First-principles data

Calculations on BaZn₁₃ [Fm3̄c] with r2SCAN yield a Ba 5d partial density of states at the Fermi level per eV per Ba atom of 0.50 and a Zn 3d partial density of states at the Fermi level per eV per Zn atom of 0.005.